According to HSE06, tetragonal Mg$_3$B$_2$N$_4$ (space group P4$_2$/nnm) has a volume of 14.8 Å³/atom. At the HSE06 level, rhombohedral ScVO$_3$ (space group R$\bar{3}$) shows a volume of 10.9 Å³/atom.